First-principles data

## Sr3CaO12 in C2
GLLB-SC results
hole effective mass (harmonic mean over directions): 2.597 m_e

## trigonal PbSnTe$_{4}$Zn$_{2}$ in #156
PBEsol results
remark: doubtful: the gap is so narrow that the bands may be inverted
hole effective mass (harmonic mean over directions): 0.363 m_e

## C18H12N4 in P-1
r2SCAN+D4+SOC results
remark: doubtful
hole effective mass (harmonic mean over directions): 0.781 m_e

## rubidium calcium lead bromide (Rb2CaPbBr6) in Fm-3m
vdW-DF-cx results
hole effective mass (harmonic mean over directions): 1.155 m_e

## tetragonal BeCu$_{2}$F$_{4}$ in #121
optB88-vdW results
remark: doubtful
hole effective mass (harmonic mean over directions): 5.378 m_e

## orthorhombic AlBN$_{2}$ in #51
LDA results
hole effective mass (harmonic mean over directions): 1.748 m_e

## trigonal PbS$_{2}$Zn in #156, pressure: 2 GPa
PBEsol results
hole effective mass (harmonic mean over directions): 0.524 m_e

## monoclinic ordered Hf$_{0.5}$Ti$_{0.5}$O$_{2}$ in #7
PBEsol results
remark: doubtful
hole effective mass (harmonic mean over directions): 2.635 m_e

## Na3CrH6 in C2/m
HSE06 results
remark: doubtful
hole effective mass (harmonic mean over directions): 1.490 m_e

## triclinic O$_{11}$Sc$_{2}$Si$_{4}$ in #2, uniaxially strained by +0.8% along [100]
LDA results
remark: doubtful
hole effective mass (harmonic mean over directions): 5.834 m_e

## orthorhombic C$_{5}$H$_{3}$I$_{2}$N in #42, uniaxially strained by -0.75% along [100]
r2SCAN+D3(BJ) results
hole effective mass (harmonic mean over directions): 1.013 m_e
strain energy: 0.043 meV atom⁻¹
tension-positive uniaxial stress: -0.116 GPa

## triclinic C$_{4}$H$_{5}$NO$_{4}$S in #2, biaxial ε$_{∥}$ = +2%, (100) plane
rVV10 results
hole effective mass (harmonic mean over directions): 4.463 m_e
strain energy: 0.314 meV atom⁻¹
mean in-plane stress σ$_{∥}$ (positive = tensile): 0.261 GPa